First-principles data

A Zn atom (bonded to 4 O at 1.85 to 2.12 Å) in InGaZnO4 (amorphous, low density, 5.53 g/cm³) (quenched, defect-free, sample ID 4) was studied in LAK on r²SCAN geometries (remark: such values missed their lab check; a learned potential made the glass), where its quadrupole coupling C_Q of ⁶⁷Zn equals 29.8 MHz.